DFT results

| Compound | Space group | Theory | Result |
|---|---|---|---|
| orthorhombic K6ZnBi5 | Pmmn | r2SCAN+rVV10 | nearest neighbours (Zn–Bi) 2.65 Å; nearest neighbours (Bi–Bi) 2.97 Å; nearest neighbours (K–Bi) 3.56 Å |
| cubic Mo6GeSi | Pm-3 | r²SCAN | nearest neighbours (Mo–Mo) 2.43 Å; nearest neighbours (Mo–Si) 2.74 Å; nearest neighbours (Mo–Ge) 2.75 Å |
| NaICl2 | R-3m | r2SCAN+rVV10 | nearest neighbours (I–Cl) 2.57 Å; nearest neighbours (Na–Cl) 2.80 Å |
| monoclinic Cs2S2O8 (cesium persulfate) | P21/c | r²SCAN | nearest neighbours (S–O) 1.44 Å; nearest neighbours (O–O) 1.49 Å; nearest neighbours (Cs–O) 3.09 Å |
| Li2Cr(CO3)(PO4) | P21 | r2SCAN+U | nearest neighbours (C–O) 1.25 Å; nearest neighbours (P–O) 1.52 Å; nearest neighbours (Li–O) 1.92 Å; nearest neighbours (Cr–O) 1.95 Å |
| monoclinic Na5TlSe4 | P21/m | r2SCAN+rVV10 | nearest neighbours (Tl–Se) 2.67 Å; nearest neighbours (Na–Se) 2.81 Å |
| trigonal NaCrSnF6 | P-31c | r2SCAN+U | nearest neighbours (Cr–F) 1.92 Å; nearest neighbours (Na–F) 2.26 Å; nearest neighbours (Sn–F) 2.41 Å |
| orthorhombic Mn5P | Cmmm | r²SCAN | nearest neighbours (Mn–Mn) 2.60 Å; nearest neighbours (Mn–P) 2.60 Å |
| triclinic Ti7Se12 | P-1 | r²SCAN | nearest neighbours (Ti–Se) 2.50 Å |
| monoclinic CrMoF5 | P21/c | r2SCAN+U | nearest neighbours (Cr–F) 1.94 Å; nearest neighbours (Mo–F) 2.02 Å |
| triclinic AuS2Cl2 | P-1 | r2SCAN+rVV10 | nearest neighbours (S–S) 1.96 Å; nearest neighbours (Au–Cl) 2.30 Å |
| orthorhombic HfPd | Cmcm | r²SCAN | nearest neighbours (Hf–Pd) 2.77 Å |
| Mg2ZnGa3 | Cm | r²SCAN | nearest neighbours (Ga–Ga) 2.51 Å; nearest neighbours (Zn–Ga) 2.57 Å; nearest neighbours (Mg–Ga) 2.70 Å |
| orthorhombic Ca4Cu3Zn | Pmm2 | r²SCAN | nearest neighbours (Cu–Cu) 2.46 Å; nearest neighbours (Cu–Zn) 2.49 Å; nearest neighbours (Ca–Cu) 2.98 Å; nearest neighbours (Ca–Zn) 3.07 Å |
| Sr6CaSn3N2 | Cmmm | r²SCAN | nearest neighbours (Sr–N) 2.44 Å; nearest neighbours (Ca–N) 2.50 Å; nearest neighbours (Sn–Sn) 3.25 Å; nearest neighbours (Sr–Sn) 3.49 Å |
| monoclinic Sc2Cr3Si4 | P21/c | r²SCAN | nearest neighbours (Cr–Si) 2.38 Å; nearest neighbours (Sc–Si) 2.66 Å |